Calculated properties

crystal, case, method, remark, result
gas-phase reaction SnF4(NH2Me) → SnF4 + MeNH2, -, r²SCAN-D4//PBE0-D3(BJ), not checked against measurements, bond-breaking enthalpy at 298 K 136.0 kJ/mol
gas-phase reaction CuCp(thf) → CuCp + THF, thf: tetrahydrofuran, CCSD(T)//PBE0-D3(BJ), -, bond-breaking enthalpy at 298 K 119.2 kJ/mol
gas-phase reaction Se(NEt2)2 → Se(NEt2) + NEt2, -, ωB97M(2)//PBE0-D3(BJ), not checked against measurements, bond-breaking enthalpy at 298 K 179.9 kJ/mol
the gas-phase reaction Cr(CO)5(thf) → Cr(CO)4(thf) + CO, thf: tetrahydrofuran, PBE0-D3(BJ), this method missed its lab check, bond-breaking enthalpy at 298 K 143.2 kJ/mol; molar reaction entropy Δ_rS_m at 298 K and 1 bar 153 J/(mol K)
gas-phase reaction Hf(CF3)(NMe2)3 → Hf(CF3)(NMe2)2 + NMe2, -, PBE0-D3(BJ), "not checked against measurements; a species has a lower, rearranged form", bond-breaking enthalpy at 298 K 402.0 kJ/mol; molar reaction entropy Δ_rS_m at 298 K and 1 bar 207 J/(mol K)
gas-phase reaction Nb(tBu)Cl4 → NbCl4 + tBu, -, ωB97M-V//PBE0-D3(BJ), not checked against measurements, bond-breaking enthalpy at 298 K 109.3 kJ/mol; ΔG_rxn at 298 K and 1 bar 50 kJ/mol; ΔG_rxn at 500 K and 1 bar 10 kJ/mol; ΔG_rxn at 700 K and 1 bar -29 kJ/mol
gas-phase reaction Ru(CO)4(py) → Ru(CO)4 + pyridine, py: pyridine, ωB97M(2)//PBE0-D3(BJ), this method missed its lab check, bond-breaking enthalpy at 298 K 114.2 kJ/mol
gas-phase reaction CrCp(CO)2(NO) → CrCp(CO)2 + NO, -, r²SCAN-D4//PBE0-D3(BJ), not checked against measurements, bond-breaking enthalpy at 298 K 319.5 kJ/mol
gas-phase reaction LaH3 → LaH2 + H, -, r²SCAN-D4//PBE0-D3(BJ), not checked against measurements, bond-breaking enthalpy at 298 K 281.4 kJ/mol
gas-phase reaction La(vinyl)3 → La(vinyl)2 + vinyl, -, ωB97M-V//PBE0-D3(BJ), not checked against measurements, bond-breaking enthalpy at 298 K 339.6 kJ/mol; ΔG_rxn at 298 K and 1 bar 291 kJ/mol; ΔG_rxn at 500 K and 1 bar 256 kJ/mol; ΔG_rxn at 700 K and 1 bar 222 kJ/mol
gas-phase reaction PtMe2(cod) → PtMe2 + cod, "cod: 1,5-cyclooctadiene", PBE0-D3(BJ), not checked against measurements, bond-breaking enthalpy at 298 K 236.7 kJ/mol; molar reaction entropy Δ_rS_m at 298 K and 1 bar 209 J/(mol K)
gas-phase reaction AuMe(py) → AuMe + pyridine, py: pyridine, ωB97M(2)//PBE0-D3(BJ), this method missed its lab check, bond-breaking enthalpy at 298 K 141.5 kJ/mol